Computed values

Au8Sb in I4/mmm, (100) surface, 8.9 Å film by HSE06 (remark: doubtful) → density of states within about 0.2 eV of the Fermi energy 0.248 states/eV per atom
barium zinc antimonide BaZn2Sb2 in #129, (100) face, 10.1 Å thick by HSE06 → density of states within about 0.2 eV of the Fermi energy 0.251 states/eV per atom
Sm-Cu-Sn compound SmCu2Sn2 in #129 by HSE06 → density of states within about 0.2 eV of the Fermi energy 0.453 states/eV per atom, DOS spin polarization near E_F 11.12 %, largest on-site spin moment 5.857 Bohr magnetons
ScPtAgIn, (110) film, about 12 Å thick, with Au for the outermost Ag by HSE06 (remark: doubtful) → density of states within about 0.2 eV of the Fermi energy 0.377 states/eV per atom
CaYRh4Sn2 in P-6m2, (11-20) surface, 4.4 Å film by r2SCAN → density of states within about 0.2 eV of the Fermi energy 0.803 states/eV per atom
Mn-Fe compound MnFe3 in #139, (100) face, 6.9 Å thick by PBEsol (remark: doubtful) → density of states within about 0.2 eV of the Fermi energy 1.425 states/eV per atom, DOS spin polarization near E_F -11.76 %, largest on-site spin moment 3.122 Bohr magnetons
scandium gold silicide ScAu2Si in #63, (110) face, 11.1 Å thick by r2SCAN → density of states within about 0.2 eV of the Fermi energy 0.484 states/eV per atom
Rh-Au-In compound RhAuIn4 in #123, (101) face, 7.4 Å thick by HSE06 (remark: doubtful) → density of states within about 0.2 eV of the Fermi energy 0.403 states/eV per atom